Computed values

According to GGA-PBE, HgCd2I6 (space group F222, orthorhombic) has a calculated minimum direct energy gap of 2.35 eV.
As measured, Al0.5In0.5P (alloy, F-43m) has a smallest direct gap of 2.61 eV (film, 6e+17 carriers per cm³, p-type cladding layer in laser structure, photoreflectance). According to HSE, InAlP2 (space group I-42d) has a calculated minimum direct energy gap of 2.35 eV.
At the HSE level, Ca2NiFeO4 (space group I4/mmm, tetragonal) shows a calculated minimum direct energy gap of 1.19 eV.
At the HSE level, Cs2LiInCl6 (space group P-3m1, trigonal) shows a calculated minimum direct energy gap of 5.06 eV.
According to HSE, CsYMo2O8 (space group P-3m1, trigonal) has a calculated minimum direct energy gap of 5.70 eV, a density ρ of 3.42 g/cc and an energy relative to the most stable decomposition products of -48 meV atom⁻¹.
At the HSE level, CsTaSe5 (space group P21, monoclinic) shows a calculated minimum direct energy gap of 1.32 eV.
According to HSE, La3TeS2Br3 (space group P21/m) has a calculated minimum direct energy gap of 2.97 eV.
At the HSE level, PrYS3 (space group R32) (remark: 4f levels left out) shows a calculated minimum direct energy gap of 3.45 eV.